- Ge1 Mg2 P4 Sn1 [I-4], carriers: electrons: HSE06 hybrid DFT HSE06 electron effective mass along the lightest direction 0.41 m_0, largest principal electron effective mass (HSE06) 0.49 m_0, assured electron density-of-states effective mass (HSE06) 0.42 m_0, electron complexity factor (HSE06) 1.7, assured Nv*K* for electrons (HSE06) 1.1, smallest HSE06-calculated vertical energy difference between the electron band and the next band near the CB edge 0.10 eV